DFT results

According to DFT-PBEsol, a neutral Co-on-Sc antisite in ScCoP (P31m) (27-atom cell, from the pure elements) has an energy of formation of 2.39 eV.